Calculated properties

According to r2SCAN, La3Pd20Si6 in Fm-3m has a mean Bader atomic volume of lanthanum of 19.1 Å3, a mean Bader atomic volume of palladium of 17.6 Å3 and a mean Bader atomic volume of silicon of 10.4 Å3.
According to r2SCAN, Cr13V2 in P-1 has a mean Bader atomic volume of vanadium of 11.6 Å3 and a mean Bader atomic volume of chromium of 13.1 Å3.
At the r2SCAN level, ZrIr2Zn in P4/mmm shows a mean Bader atomic volume of zirconium of 11.6 Å3, a mean Bader atomic volume of iridium of 20.2 Å3 and a mean Bader atomic volume of zinc of 10.8 Å3.
According to r2SCAN, 6H-AlCaSi has a mean Bader atomic volume of calcium of 14.7 Å3, a mean Bader atomic volume of aluminum of 14.0 Å3 and a mean Bader atomic volume of silicon of 38.1 Å3.
According to r2SCAN, AuC2SiTa4 in P-6m2 has a mean Bader atomic volume of tantalum of 12.8 Å3, a mean Bader atomic volume of gold of 22.7 Å3, a mean Bader atomic volume of silicon of 17.8 Å3 and a mean Bader atomic volume of carbon of 11.3 Å3.
At the r2SCAN level, CaMg3Ga4 in P4/mmm shows a mean Bader atomic volume of calcium of 13.8 Å3, a mean Bader atomic volume of magnesium of 7.0 Å3 and a mean Bader atomic volume of gallium of 31.0 Å3.
According to r2SCAN, AlCoHfNi in F-43m has a mean Bader atomic volume of hafnium of 12.9 Å3, a mean Bader atomic volume of cobalt of 16.9 Å3, a mean Bader atomic volume of nickel of 17.1 Å3 and a mean Bader atomic volume of aluminum of 8.7 Å3.
According to r2SCAN+rVV10, Am2RbS8Sb in Cm has a mean Bader atomic volume of rubidium of 25.4 Å3, a mean Bader atomic volume of americium of 18.5 Å3, a mean Bader atomic volume of antimony of 25.2 Å3 and a mean Bader atomic volume of sulfur of 27.3 Å3.